Simulation summary

Sr2AlO3H (#107), -3% equibiaxial strain in (110) / r2SCAN+rVV10 / elastic strain energy 20.24 meV atom⁻¹ / half-trace of the in-plane stress tensor (compression negative) -8.999 GPa
GaAlSb2 (R3m), -1.2% biaxial strain in the (0001) plane / DFT (r2SCAN) / elastic strain energy 3.386 meV atom⁻¹ / half-trace of the in-plane stress tensor (compression negative) -1.546 GPa
VPd7 (#139), ε_[110] = +2%, uniaxial / MEAM (force field) / elastic strain energy 2.601 meV atom⁻¹ / uniaxial stress σ (positive in tension) 2.691 GPa
GaAl2P3 (Imm2), +1% uniaxial strain along [100] / GFN1-xTB (tight binding) / elastic strain energy 0.653 meV atom⁻¹ / uniaxial stress σ (positive in tension) 0.978 GPa
ordered Ga0.75Al0.25P0.25As0.75 (#156), +1% equibiaxial strain in (0001) / GFN1-xTB (tight binding) / elastic strain energy 1.789 meV atom⁻¹ / half-trace of the in-plane stress tensor (compression negative) 1.239 GPa
RaSr2Se3 (#164), -1% equibiaxial strain in (11-20) / DFT (r2SCAN) / elastic strain energy 1.794 meV atom⁻¹ / half-trace of the in-plane stress tensor (compression negative) -0.855 GPa
Hf2MoSiC4 (#156), ε_[1-100] = +1.5%, uniaxial / DFT (PBEsol) (remark: doubtful: the cells may differ in a second way, such as a distortion that only some of them made, so their differences needn't come from the stated change) / elastic strain energy 1.403 meV atom⁻¹
zinc-blende ZnSe, ε_[110] = +0.5%, uniaxial / DFT (PBEsol) / elastic strain energy 0.117 meV atom⁻¹ / uniaxial stress σ (positive in tension) 0.393 GPa
ordered CdS0.25Se0.75 (#160), -2% equibiaxial strain in (0001) / DFT (PBEsol) / elastic strain energy 6.105 meV atom⁻¹ / half-trace of the in-plane stress tensor (compression negative) -1.815 GPa
ZrGeO4 (#65), +0.75% equibiaxial strain in (001) / DFT (PBEsol) / elastic strain energy 1.221 meV atom⁻¹ / half-trace of the in-plane stress tensor (compression negative) 2.692 GPa
MgCdS2 (R3m), -0.75% biaxial strain in the (0001) plane / CHGNet 0.3.0 (machine-learned potential) / elastic strain energy 0.492 meV atom⁻¹ / half-trace of the in-plane stress tensor (compression negative) -0.448 GPa
GaGeP (#156), under +4.5% shear between [0001] and [11-20] / DFT (r2SCAN) / elastic strain energy 6.766 meV atom⁻¹ / τ 2.278 GPa
Ga4PAsSb2 (Pmm2), -1.5% uniaxial strain along [010] / DFT (r2SCAN) / elastic strain energy 1.986 meV atom⁻¹ / uniaxial stress σ (positive in tension) -1.706 GPa
Cs2ThBr5I (#107), ε_[100] = -0.8%, uniaxial / DFT (r2SCAN) / elastic strain energy 0.118 meV atom⁻¹ / uniaxial stress σ (positive in tension) -0.115 GPa
YAlF6 (Fm-3m), +1.5% biaxial strain in the (001) plane / revTPSS / elastic strain energy 4.178 meV atom⁻¹ / half-trace of the in-plane stress tensor (compression negative) 3.565 GPa
ZnAl2O4 spinel, -3% equibiaxial strain in (110) / r2SCAN+D3(BJ)-ATM / elastic strain energy 23.22 meV atom⁻¹ / half-trace of the in-plane stress tensor (compression negative) -13.48 GPa